Within B3LYP-D4/C-PCM, the third transition state in the aqueous cleavage of the Ta-O bond of TaO(OH)2-OTaO(OH)2 (a cluster model of Ta2O5) by HF2⁻ with NH4⁺ (3 further explicit waters, etchant at 1 mol/L, its parts already together, a path on which the metal first binds the new group; at this point: 3 H transfers) is found to have a Ta–O distance to the leaving group of 2.005 Å and an absolute value of the imaginary frequency of 478 cm-1.

the third intermediate in the aqueous cleavage of the Ta-O bond of TaO(OH)2-OTaO(OH)2 (a cluster model of Ta2O5) by H2SO4 (3 further explicit waters, etchant at 1 mol/L, its parts already together, a path on which the metal first binds the new group; at this point: with the bond whole and a new group other than water on the metal) was studied in B3LYP-D4/C-PCM, where its Ta–O distance to the leaving group equals 2.450 Å.